Computed values

Compound	Symmetry	Case	Theory	Mean ratio of phonon linewidth to phonon frequency at 600 K from the Boltzmann equation with HSE06 force constants [%]	Proportion of lattice thermal conductivity due to interband phonon tunnelling at 600 K (Boltzmann transport, HSE06) [%]
AlVO3	R3c	temperature: 600	Boltzmann equation in the hybrid HSE06	2.86	12.47